First-principles data

| Crystal | Case | Method | Remark | Result |
|---|---|---|---|---|
| RuCp2 adsorbed on β-Si3N4(10-10) with 4.5 NH2 and 4.5 NH per nm² | 0.76 intact molecules per nm² | RPBE-D3//r2SCAN+rVV10 | not checked against measurements | ΔE<sub>ads</sub> (negative means binding) -0.88 eV |
| hydrogenated amorphous silicon carbide (SiC:H) with 42% H (modelled as Si40C44H60) | reaction Si-C + H2S → Si-SH + H-C of one molecule with one Si-C bond, at one 1.9 Å bond picked as typical, with the attacked Si bonded to 4 C, and the leaving C to 2 H and 2 Si at angles of 106°, 108° and 109° to the bond | rev-vdW-DF2 on r2SCAN+rVV10 geometries | barely checked against measurements; the glass is a bond-switching model; other bonds change too; probably about 0.2 eV too low, to judge by coupled cluster on molecules; the highest of 2 saddles | saddle-point energy (isolated molecule + pristine glass taken as zero) 3.34 eV; energy barrier relative to the most stable pre-reaction complex at the bond 2.80 eV |
| CdI<sub>2</sub>-structured PbBr<sub>2</sub> homobilayer in antiparallel AbC AcB stacking | stacking notation starts at the bottom, capitals mark anions | DFT (LDA) | not checked against measurements | theoretical E<sub>g</sub> 2.5 eV |
| substitutional Ga on the Ti site in amorphous Ti<sub>35</sub>Al<sub>15</sub>N<sub>50</sub> | arithmetic mean over sites | RPBE on r2SCAN geometries | not checked against measurements; a learned potential made the glass; some hops don't start from their lowest state; only 1 site gave a value; sites were chosen for an easy hop of the host's atom | solute–vacancy binding energy for an adjacent Ti vacancy (positive = attraction) 0.11 eV; excess activation energy of vacancy-mediated hopping over Ti's own (hop barrier difference less vacancy binding) -0.43 eV |